Computed values

P-for-Al substitution at the (211) twin boundary in θ-CuAl2, Al substitutional site, 3.0 Å off the boundary plane, 1 solute/0.74 nm² by DFT-r2SCAN (remark: not checked against measurements) => impurity segregation energy with respect to a substitutional lattice site in bulk CuAl2 (negative if bound) 0.03 eV